When the reaction ZnEt2 → ZnEt* + Et* (dissociative adsorption) on bare Ru(0001) (1.01 nm² cell) is calculated with r2SCAN+rVV10 (remark: not checked against measurements), the reaction energy (from the separated reactants to the product) is -2.62 eV and the reaction energy (from the separated reactants to the product, at the best site found) is -2.73 eV.
When the reaction N2H4* → 2 NH2* on Ir(111) precovered with 1.9 (MeCp) per nm² (1.61 nm² cell) is calculated with RPBE//rev-vdW-DF2 (remark: not checked against measurements), the reaction energy (each species adsorbed separately) is -0.82 eV.
When CH3Cl(ads) → CH3(ads) + Cl(ads) on Al3Sc(111) with mixed Al/Sc termination is calculated with optB88-vdW//rev-vdW-DF2 (remark: not checked against measurements), the reaction energy (each species adsorbed separately) is -1.74 eV.
We ran rev-vdW-DF2 on the N-transfer step from adsorbed NHN to the Mo(111) surface, NHN* → NH* + N* (remark: not checked against measurements) and found that its reaction energy (each species adsorbed separately) is -1.97 eV.
When the reaction SiO* → O* + Si* on Mo/Si-terminated tetragonal MoSi2(110) is calculated with RPBE//rev-vdW-DF2 (remark: not checked against measurements), the reaction energy (each species adsorbed separately) is -0.50 eV.
When the reaction Hf(NMe2)4 → C8H23HfN4* + H* (by C-H scission; Hf(NMe2)4 = tetrakis(dimethylamido)hafnium) at a full inhibitor layer of trimethoxy(phenyl)silane (bound by SiPh(OMe)3 → SiC9H13O3* + ½ H2; 1.3 per nm²) on clean (110) surface of tungsten (1.48 nm² cell) is calculated with rev-vdW-DF2//r2SCAN+rVV10 (remark: not checked against measurements; other bonds change too), the reaction energy (from the separated reactants to the adsorbed products) is -1.37 eV.
We ran PBE0-D3(BJ) on r2SCAN+rVV10 geometries on the reaction Si-H + HBr → Si-Br + H2 of one molecule with one Si-H bond in amorphous SiCN:H with a hydrogen content of 39 at.% (simulation cell Si36N22C28H54) (at one 1.5 Å bond picked for a low transition state, with the attacked Si bonded to 1 H, 2 N and 1 C, and the leaving H to 1 Si) (remark: the same calculation in r2SCAN+rVV10 missed its lab check on reaction energies; the glass is a bond-switching model) and found that its reaction energy (from the free gas and the empty glass, with the by-product removed to the gas, negative if favourable) is -1.10 eV.
When the reaction Ti(N(CH3)2)(NH2)* → Ti(HN(CH3)2)(NH)* on N/Ti-terminated TiN(100) is calculated with r2SCAN+rVV10//rev-vdW-DF2 (remark: this method puts whole depositions too far uphill), the reaction energy (each species adsorbed separately) is 1.37 eV.
When the elementary step SiF2I* + * → SiF2* + I* on NiSi2(111) with Si termination is calculated with RPBE//rev-vdW-DF2 (remark: not checked against measurements), the reaction energy (each species adsorbed separately) is 0.05 eV.
When the H-transfer step from adsorbed CH4 to the Rh(211) surface, CH4* → CH3* + H* is calculated with optB88-vdW//rev-vdW-DF2 (remark: not checked against measurements), the reaction energy (each species adsorbed separately) is -0.20 eV.
When dissociation of adsorbed CH2CCHCCH2 into adsorbed CH2CCHCCH and an adsorbed H atom on Si-terminated PtSi(011) (axes b < a < c) is calculated with rev-vdW-DF2 (remark: not checked against measurements), the reaction energy (each species adsorbed separately) is -0.06 eV.
When the reaction SiBr2CH3* → SiBrCH3* + Br* on Si-terminated Mo3Si(110) is calculated with RPBE//rev-vdW-DF2 (remark: not checked against measurements), the reaction energy (each species adsorbed separately) is -0.04 eV.
When the reaction HfCl4 → HfCl3* + Cl* at a full inhibitor layer of CF3COOH (bound by CF3COOH → C2O2F3* + ½ H2; 6.1 per nm²) on clean (111) surface of copper (1.48 nm² cell) is calculated with r2SCAN+rVV10 (remark: not checked against measurements; the inhibitors move aside, over an unknown barrier), the reaction energy (from the separated reactants to the adsorbed products) is -0.31 eV.
We ran rev-vdW-DF2 on the decomposition of adsorbed SiHN(C(CH3)(NCH3))(CH3) to adsorbed Me-amd and SiH on Ni-terminated δ-phase Ni2Si(100) (lattice parameters b < a < c) (Me-amd: N,N'-dimethylacetamidinate) (remark: not checked against measurements) and found that its reaction energy (each species adsorbed separately) is 0.26 eV.
We ran optB88-vdW//r2SCAN+rVV10 on the reaction [CHO2]* + Ru(tmm)(CO)3 → [CHO2]Ru(tmm)(CO)2* + CO (Ru(tmm)(CO)3 = tricarbonyl(trimethylenemethane)ruthenium) at a full inhibitor layer of HCOOH (bound by HCOOH + OH* → CHO2* + H2O; 4.1 per nm²) on OH-terminated amorphous SiO2 (4.1 OH nm⁻²) (1.45 nm² cell) (remark: not checked against measurements; one patch of a glass that a learned potential made; the separated products may be too high; the slab has a lower form) and found that its reaction energy (from the separated reactants to the separated products) is 1.12 eV.
When the etch step (*N)SiF3 + HF(g) + NH3(g) → *NH + NH3(g) + SiF4(g) (HF breaking the last Si-N back bond, with NH3 as the proton's relay; once the site has reacted with 2 HF) on β-Si3N4(0001) with 6.0 OH and 6.0 NH per nm² (1.50 nm² cell) is calculated with HSE06-D3(BJ)//r2SCAN+rVV10 with a ωB97M-V cluster correction (remark: not checked against measurements; the surface is metastable, as it has a lower form), the reaction energy (from the separated reactants to the separated products) is -0.53 eV, the reaction energy (from the separated reactants to the adsorbed products, before desorption) is -1.48 eV and the desorption energy of both gaseous products is 0.95 eV.
When O2* dissociation into 2 O* on the Al/Co-terminated CoAl(110) surface is calculated with optB88-vdW//rev-vdW-DF2 (remark: not checked against measurements), the reaction energy (each species adsorbed separately) is -4.29 eV.
When the reaction Al(CH3)2I* → Al(CH3)2* + I* on Al-terminated Al3Ti(110) is calculated with rev-vdW-DF2 (remark: this method puts whole depositions too far uphill; an adsorbate has partly split), the reaction energy (each species adsorbed separately) is -0.07 eV.
We ran r2SCAN+rVV10//rev-vdW-DF2 on Ta(NH)Cl3* → Ta(NH)Cl2* + Cl* on the N-terminated ε-TaN(10-11) surface (remark: this method puts whole depositions too far uphill) and found that its reaction energy (each species adsorbed separately) is -1.03 eV.
We ran optB88-vdW//rev-vdW-DF2 on the reaction CH2CCH* → CH2C* + CH* on Si/Ti-terminated C54-TiSi2(131) (axes a < b < c) (remark: not checked against measurements) and found that its reaction energy (each species adsorbed separately) is -0.06 eV.
We ran RPBE//rev-vdW-DF2 on the reaction ZrCl4* + SiH3* → ZrCl3* + SiH3Cl* on Si-terminated ZrSi2(021) (axes c < a < b) (remark: this method puts whole depositions too far uphill) and found that its reaction energy (each species adsorbed separately) is 0.52 eV.
When the reaction SiH2CH2CHCH2* → SiHCH2CHCH2* + H* on Si-terminated CoSi2(111) is calculated with RPBE//rev-vdW-DF2 (remark: not checked against measurements), the reaction energy (each species adsorbed separately) is -0.25 eV.
We ran rev-vdW-DF2 on the reaction SiClN(CH3)2* → SiN(CH3)2* + Cl* on Si-terminated TaSi2(10-12) (remark: not checked against measurements) and found that its reaction energy (each species adsorbed separately) is -0.10 eV.
When the reaction O-H* + Ru(dmbd)(CO)3 → O-Ru(CO)3(dmbd·H)* (Ru(dmbd)(CO)3 = tricarbonyl(2,3-dimethylbutadiene)ruthenium) on model native oxide of Mo: a-MoO3, 4.1 OH nm⁻² (1.46 nm² cell) is calculated with r2SCAN+rVV10 (remark: not checked against measurements; a structure isn't fully relaxed; one patch of a glass that a learned potential made), the reaction energy (from the separated reactants to the adsorbed products, with the surface annealed) is -1.22 eV.
When the reaction CH2C(O)CHC(CH2)O* → CH2C(O)CHCO* + CH2* on Ni(111) is calculated with rev-vdW-DF2 (remark: not checked against measurements), the reaction energy (each species adsorbed separately) is 0.37 eV.
We ran r2SCAN+rVV10//rev-vdW-DF2 on the reaction Rh(acac)(CO)* → Rh(CO)* + acac* on Si-terminated MnP-type RhSi(011) (axes b < a < c) (acac: acetylacetonate) (remark: this method puts whole depositions too far uphill) and found that its reaction energy (each species adsorbed separately) is -0.05 eV.
When the reaction cyclo[CCHCHCHCH]* → cyclo[CCCHCHCH]* + H* on Al-terminated Al3Ta(110) is calculated with optB88-vdW//rev-vdW-DF2 (remark: not checked against measurements), the reaction energy (each species adsorbed separately) is 0.60 eV.
When the surface reaction CH2CNC_ads → CH2C_ads + CN_ads over Co(0001) is calculated with RPBE//rev-vdW-DF2 (remark: not checked against measurements), the reaction energy (each species adsorbed separately) is -0.83 eV.
When the elementary step CH3I* + * → CH3* + I* on NbSi2(10-12) with Si termination is calculated with rev-vdW-DF2 (remark: not checked against measurements), the reaction energy (each species adsorbed separately) is -1.75 eV.